First-principles data

According to ωB97M-V//PBE0-D3(BJ), the gas-phase reaction Cr(CO)5(NH3) → Cr(CO)4(NH3) + CO (remark: this method missed its lab check) has a reaction free energy at 700 K and 1 bar of 21 kJ/mol.